DFT results

gaseous Au2(C10H17N2)2 (C10H17N2 has SMILES CC1(C)CC2CC(C)(C)[N-]C2=N1), from the crystal with space group Pbca, 4 formula units per primitive cell by rev-vdW-DF2 => lowest ω_harm 22 cm^-1